DFT results

When TiTaC2 (R-3m, no. 166) is calculated with PBEsol+SOC, the plasma energy (a) is 6.2 eV and the plasma energy (c) is 6.3 eV.

We ran r²SCAN on Sr4MgSi2N6 (Fddd, no. 70) (at a temperature of 300 K) and found that its lattice thermal conductivity within one 100 nm grain (a) is 5.6 W/(m K), its lattice thermal conductivity within one 100 nm grain (b) is 2.2 W/(m K) and its lattice thermal conductivity within one 100 nm grain (c) is 2.0 W/(m K).

We ran r²SCAN on Ca5Ge2N6 (C2/c, no. 15) and found that its volume is 15 Å³ per atom.

When RhAsP (P21/c, no. 14) is calculated with r2SCAN+SOC (remark: The undoped crystal's own electrons and holes change the coefficient by 10 μV/K or more up to 10¹⁸ per cm³ at 600 K and up to 10¹⁹ at 900 K, and the second set's often at heavier doping and lower temperature too. Those values hang on the gap, and on giving electrons and holes the same relaxation time. r2SCAN usually makes a gap too narrow. HSE06 gives these bands a gap of 0.87 eV), the undoped Seebeck coefficient with scattering by density of states (300 K) is 1002 μV/K, the undoped Seebeck coefficient with scattering by density of states (600 K) is 519 μV/K and the undoped Seebeck coefficient with scattering by density of states (900 K) is 350 μV/K.

When orthorhombic perovskite CsCaI3 is calculated with r2SCAN+rVV10, the mean on site force constant (Cs) is 20 N/m, the mean on site force constant (Ca) is 67 N/m and the mean on site force constant (I) is 37 N/m.

We ran r²SCAN on BeSnAsP (I212121, no. 24) and found that its largest Pockels coefficient is 1.35 pm/V, its largest n3r is 48.3 pm/V and its largest n3r over the permittivity along the field is 3.88 pm/V.

When Sc4SbN3 (P63/mmc, no. 194) is calculated with r²SCAN, the highest phonon frequency is 564 cm-1, the mean phonon frequency is 318 cm-1, the Debye temperature of the mean phonon frequency is 610 K, the widest phonon gap is 0 cm-1, the zero point energy is 59.2 meV/atom and the isochoric specific heat at 298 K is 0.470 J/(g K).

We ran HSE on WMo3S8 (P-6m2) and found that its electronic permittivity is 11.1, its refractive index is 3.33, its birefringence is 1.414, its reflectance below the gap is 0.289 and its electronic polarisability is 39.9 Å³ per formula unit.

We ran r2SCAN+SOC on holes in CaNb2O6 (Pbcn) and found that its Seebeck coefficient at 600 K (doping 1e+18 per cm³) is 814 μV/K, its Seebeck coefficient at 600 K (doping 1e+19 per cm³) is 616 μV/K, its Seebeck coefficient at 600 K (doping 1e+20 per cm³) is 418 μV/K and its Seebeck coefficient at 600 K (doping 1e+21 per cm³) is 228 μV/K.

We ran r2SCAN+U on YFeIrO6 (P-31c, no. 163) (remark: has imaginary modes; may be too low, without LO-TO splitting) and found that its highest phonon frequency is 703 cm-1.

We ran r2SCAN+U on V2O3F (Amm2, no. 38) and found that its highest phonon frequency is 739 cm-1, its highest longitudinal phonon frequency at gamma is 737 cm-1, its mean phonon frequency is 376 cm-1, its Debye temperature of the mean phonon frequency is 722 K, its widest phonon gap is 0 cm-1 and its zero point energy is 70.0 meV/atom.

In experiments on SiO2 (phase not stated), the band gap is 9.0 eV (indirect). We ran r²SCAN on SiO2 (P6322, no. 182) and found that its calculated band gap is 6.2 eV.